Calculated properties

Cd5OTe4 (I-4m2, no. 119) by GGA-PBEsol -> hole effective mass mh* harmonically averaged over directions 0.692 mₑ, Voigt–Reuss–Hill shear modulus 11.58 GPa, E_Hill 32.17 GPa, C11 75.53 GPa, C12 39.45 GPa
InAl2NAs2 (Imm2, no. 44), (100) in-plane biaxial strain of -1.5% by r²SCAN -> computed lowest direct band-gap energy E_dir 0.693 eV
CsBi2F7 (Cmmm, no. 65), at a pressure of 7.5 GPa by HSE -> computed lowest direct band-gap energy E_dir 5.024 eV
RbHgAlF6 (P312, no. 149) by r²SCAN (remark: doubtful) -> hole effective mass mh* harmonically averaged over directions 5.910 mₑ
MnCoPtNi (Pmmm, no. 47), +1.5% biaxial (001) strain at constant perpendicular cell length by GGA-PBEsol (remark: without LO-TO splitting) -> ω_max(Γ) 250 cm^-1
Sr2RuInO6 (Fm-3m, no. 225) by GGA-PBEsol (remark: not the ground state) -> bulk modulus K 160 GPa
ZrPdAuAl (Imm2, no. 44) by AM05 -> mean density of states in a window of roughly ±0.4 eV centred on EF 0.461 states/eV per atom
NaAgTe (F-43m) by GGA-PBEsol -> average electron effective mass 0.06 mₑ
AlBN2 (P3m1, no. 156) by HSE -> computed lowest direct band-gap energy E_dir 6.578 eV
Ba2Al (I4/mmm) by DFT-LDA (remark: doubtful: it relaxed to a cell whose proportions differ from the given one's by over 8%) -> volume per atom 38 Å³/atom
orthorhombic calcium chloride (Pnnm, no. 58) by r²SCAN -> bulk modulus K 25 GPa
Cu3Sn (P63/mmc, no. 194), +3% biaxial (11-20) strain at constant perpendicular cell length by r²SCAN (remark: without LO-TO splitting) -> ω_max(Γ) 187 cm^-1
MgHgZn2S4 (R3m), -1.2% biaxial strain in the (0001) plane by r²SCAN -> softest optical mode frequency at q = 0 (negative if unstable) 28.66 cm^-1
HgMg4S5 (I-4m2, no. 119) by HSE -> formation energy -1.3 eV atom⁻¹
V2Ni3Pd (Pmm2, no. 25) by GGA-PBEsol -> computed bandgap energy 0.0 eV
FeMn3PtNi4 (Imm2) by GGA-PBEsol (remark: not the ground state) -> formation energy 0.0 eV atom⁻¹
Ba5AsP7 (Cm, no. 8) by GGA-PBEsol -> volume per atom 29 Å³/atom
Sc4YN5 (I4/m, no. 87) by GGA-PBEsol -> Voigt–Reuss–Hill shear modulus 152.1 GPa, E_Hill 364.0 GPa, C11 404.9 GPa, C12 99.52 GPa, C13 99.13 GPa, C33 395.6 GPa
Mg2RuGa3 (R-3m), -3% biaxial strain in the (0001) plane, other dimensions held by MS-PBEl -> mean density of states in a window of roughly ±0.2 eV centred on EF 0.343 states/eV per atom, strain energy 25.98 meV per atom, mean in-plane stress (negative in compression) -8.943 GPa
Y3Au2 (Cmmm, no. 65), same cell size and shape as Y3Cu2 by HSE -> computed bandgap energy 0.0 eV
Mg2Ge3O8 (C2/m, no. 12) by GGA-PBEsol -> hole effective mass mh* harmonically averaged over directions 2.641 mₑ, Voigt–Reuss–Hill shear modulus 55.91 GPa, E_Hill 149.1 GPa, Poisson's ratio (Hill) 0.333, polycrystalline P-wave velocity 6.798 km/s, vt (polycrystal) 3.401 km/s
ZrTi2CuN (P4/mmm, no. 123) by GGA-PBEsol -> bulk modulus K 174 GPa
Na3AuSe2 (R-3c, no. 167) by r²SCAN -> theoretical density 4.550 g/cm3, average nearest-neighbor distance ⟨dNN⟩ 2.700 Å, unit-cell parameter a 7.874 Å, c lattice constant 17.29 Å, average distance from the Se site to the atoms in its nearest-neighbour shell 2.427 Å
Y2CoPtC (P4/mmm) by PET-OMat-S (machine-learned potential) -> Voigt–Reuss–Hill shear modulus 52.75 GPa, E_Hill 138.1 GPa, C11 212.0 GPa, C12 60.18 GPa, C13 52.70 GPa, C33 348.1 GPa
CoPt3 (R-3m, no. 166) by DFT-LDA (remark: doubtful: it includes the strain energy of another functional's geometry) -> formation energy 0.0 eV atom⁻¹
NbPtAl2 (Cmmm) by SOGGA -> volume per atom 15 Å³/atom
MgLi2SnTe4 (I-4, no. 82), at a pressure of 1 GPa by GGA-PBEsol (remark: without LO-TO splitting) -> ω_max(Γ) 355 cm^-1
TiSn3SSe7 (P3m1, no. 156) by r2SCAN+D3(BJ) -> volume per atom 25 Å³/atom
Nb2MoCo (P4/mmm, no. 123) by r²SCAN -> formation energy -0.1 eV atom⁻¹
Zr3C (R-3c, no. 167) by MACE-MPA-0 (machine-learned potential) -> volume per atom 19 Å³/atom
Ti3Rh (Pm-3m, no. 221) by DFT-LDA -> mean density of states in a window of roughly ±0.2 eV centred on EF 1.789 states/eV per atom, average vF 2.628 10⁵ m/s
MoNi2Si2 (P4/mbm, no. 127) by LAK -> mean density of states in a window of roughly ±0.2 eV centred on EF 0.132 states/eV per atom